Calculations on aqueous [Pb(C6H4O2)(OH)]⁻ (distorted trigonal pyramidal, singlet, ligand bound by 2 phenolic O; ligand, in any protonation state: catecholate) with ωB97M-V/SMD//B3LYP-D4 with no outer waters yield a Wiberg bond order between Pb and the ligand's phenolic O of 0.44 and a Pb–OH Wiberg bond index of 0.54.